DFT results

With HSE06, we obtain for MgBeSi2As4 (I-4) a calculated E_gap of 1.78 eV.
Calculations on MgGaAlSeS2Te (P1) with PET-OMAD-S+D3(BJ) (machine-learned potential) yield a G_Hill of 19.15 GPa, an E_VRH of 49.36 GPa, a highest phonon frequency at q = 0 for the cell used in the calculation of 429.5 1/cm, a formation energy referenced to the P1 phases of MgGaAlSe3Te and MgGaAlS3Te of 0.528 meV atom⁻¹, a Hill-averaged Poisson ratio of 0.289 and a polycrystalline P-wave velocity of 4.057 km s⁻¹.
With r²SCAN, we obtain for InTi2C (R3m, #160) a density of states N(E) averaged over approximately E_F ± 0.2 eV of 0.295 states/eV per atom and a Fermi-surface average of v_F of 4.630 10⁵ m/s.
Calculations on lonsdaleite silicon ((10-10) biaxial strain, ε = +3%) with LDA yield a strain energy of 22.87 meV atom⁻¹ and a mean in-plane stress (negative in compression) of 5.824 GPa.
With PBEsol, we obtain for MoGeP (P4/nmm, #129) (remark: without LO-TO splitting) an ω_max(Γ) of 347 1/cm.
With HSE06, we obtain for In2Te (P-3m1, #164) a density of states N(E) averaged over approximately E_F ± 0.2 eV of 0.273 states/eV per atom and a Fermi-surface average of v_F of 8.509 10⁵ m/s.
With r²SCAN, we obtain for Y2Au3Si (R-3m, #166) a ρλ along the c-axis of 11.40 10⁻¹⁶ Ω m².
Calculations on CdInPSe (R3m, #160) (-3% uniaxial strain parallel to [0001]) with r²SCAN yield an a-axis lattice constant of 4.265 Å, a c of 20.43 Å, a ρ_calc of 5.219 g cm⁻³, a mean nearest-neighbour (NN) spacing of 2.554 Å, a shortest center-to-vertex distance in the P coordination polyhedron of 2.516 Å and a longest P–X distance (X = first-shell neighbor) of 2.557 Å.
Calculations on InAl4GaN6 (Cm) with PBEsol yield an ε_s of 9.7.
With r2SCAN+rVV10, we obtain for InSbGeTe4 (R3m, #160) ((0001) biaxial strain, ε = +2%) a cell volume per atom of 30.9 Å³ per atom.
Calculations on Cs2CaBr2I2 (I4/mmm) with PET-OMat-S (machine-learned potential) yield a second-order elastic constant C44 of 2.86 GPa, a highest phonon frequency at q = 0 for the cell used in the calculation of 182.8 1/cm, a Hill-averaged Poisson ratio of 0.296, a polycrystalline P-wave velocity of 2.316 km s⁻¹, a transverse elastic wave velocity in the polycrystal of 1.247 km s⁻¹ and a Debye temperature Θ_D from the average sound velocity of 115.2 K.
Calculations on Y2Pd4AlGa3 (Amm2) with PBEsol yield a calculated E_gap of 0.00 eV.